Task: estimate the ωB97M-V/SMD//B3LYP-D4 result for the reaction in water in which HO₂⁻ retains its O–O bond while cleaving the Si–O bond of a Si(OH)₂F-OSiH₃ cluster used to model SiO₂ (associative pathway, 3 additional explicit waters, etchant concentration 1 mol/L) (remark: this method missed its lab check).
Answer: effective activation Gibbs energy at 25 °C (maximum rise above the lowest preceding minimum, reactants included) 66.1 kJ mol⁻¹, log10 of the Eyring rate constant per bond (s⁻¹) at 25 °C and 1 M etchant 1.2 and decimal logarithm of the second-order Eyring rate coefficient per bond in dm³ mol⁻¹ s⁻¹ at 25 °C and infinite dilution 5.9

Task: estimate the DFT-r2SCAN result for a Zn atom (neighbours O at 1.92, 1.97 and 2.00 Å; nearest metal Zn at 2.91 Å; 2.0 Å from the defect) at an O vacancy (charge +1; the missing O was bonded to 4 Zn; nearest metals Zn at 1.5 Å, Zn at 2.0 Å, Zn at 2.0 Å, Zn at 2.9 Å and Zn at 3.5 Å) in amorphous oxide of Ga and Zn in the atomic ratio 1:5 (remark: not checked against measurements; a learned potential made the glass; the isotropic part lacks core polarization; this form is never the stable one in HSE06).
Answer: Fermi contact term a_iso for ⁶⁷Zn 159 MHz, principal value of A(⁶⁷Zn) with the smallest magnitude 149 MHz, ⁶⁷Zn hyperfine principal value (intermediate in magnitude) 151 MHz and principal ⁶⁷Zn HFCC (largest in magnitude) 175 MHz

Task: estimate the DFT-r2SCAN result for an In atom (bonded to 5 O; 3.24 Å from the defect) at interstitial H (charge +1; as a hydroxyl; nearest metals Ga at 2.5 Å, In at 2.7 Å, Zn at 3.0 Å, In at 3.2 Å and Ga at 3.6 Å) in melt-quenched amorphous InGaZnO₄ (quench rate 270 K/ps) (remark: such values missed their lab check, which had only other elements; a learned potential made the glass).
Answer: C_Q(¹¹⁵In) 304 MHz and quadrupolar asymmetry parameter ηQ 0.48

Task: estimate the DFT-r2SCAN result for NiSi₂ (fluorite, C1), Σ11 (113)[11̄0] symmetric tilt GB, Cl on Si site (solute replacing Si at 1.4 Å from the GB plane, coverage of 1 atom per 0.72 nm²) (remark: not checked against measurements).
Answer: segregation energy relative to a substitutional site in bulk NiSi₂ (negative = favorable segregation) -0.85 eV

Q: What does PBEsol on r²SCAN geometries give for a Si-on-Ta substitution in tantalum(III) nitride (TaN) (space group P6̄m2, no. 187) (chemical-potential range limited by precipitation of the pure elements or by vacancies forming spontaneously, without other compounds as competing phases) (remark: not checked against measurements)?
A: The Si impurity formation energy in the Ta-rich limit, referenced to bulk Si is 3.75 eV and the Si impurity formation energy in the N-rich limit, referenced to bulk Si is 1.08 eV.

Q: What does ωB97M-V/SMD//B3LYP-D4 with 12 explicit outer waters give for the reaction of [CoCl(H₂O)₅]⁺ with Cl⁻ in water to give dissolved [CoCl₂(H₂O)₄] and H₂O (remark: this method missed its lab check; the method's mean absolute error on like measurements is 1.8 log units)?
A: The log K for binding at 25 °C is -1.4 and the standard free energy of reaction (ΔG°_r, 25 °C) is 8.2 kJ mol⁻¹.

Q: What does DFT (LDA) give for polar orthorhombic (Pca21) HfO₂ with Si on 6.25% of the cation sites (at zero stress, one Hf₃₀Si₂O₆₄ SQS realization, spatially uniform switching, roles of polar and spacer layers exchanged) (remark: not checked against measurements)?
A: The barrier height for polarization switching is 69.3 meV per formula unit, the end-point energy difference of the switching path (final minus initial) at fixed dopant arrangement is 0.0 meV per formula unit and the Ps = ΔP/2 along the c axis is 45.4 μC/cm².

Q: What does PBEsol + a wind-force scattering model give for the hop of a single Ge impurity into an adjacent Cu vacancy in copper (Cu) (space group Fm3̄m, no. 225) (jump vector (0, 0.5, 0.5) in fractional coordinates, jump length 2.53 Å) (remark: the same calculation in r2SCAN missed its lab check)?
A: The electromigration wind-force coefficient K, Z*_wind × ρ, with j parallel to the jump vector (negative = force in the direction of electron flow) is -293 μΩ-cm.